{"compound": "BeAl2SiN4", "space_group": "No. 121", "method": "SevenNet-0 (machine-learned potential)", "formation enthalpy [eV/atom]": -1.32}
{"compound": "LiCaYF6", "space_group": "No. 143", "method": "mBEEF", "remark": "doubtful: the cell isn't fully relaxed", "formation enthalpy [eV/atom]": -4.06}
{"compound": "Ga5N4As", "space_group": "No. 119", "method": "DFT (LDA)", "remark": "doubtful: it includes the strain energy of another functional's geometry", "formation enthalpy [eV/atom]": -0.63}
{"compound": "CaMg7", "space_group": "No. 187", "method": "PET-OMAD-S (machine-learned potential)", "formation enthalpy [eV/atom]": 0.00}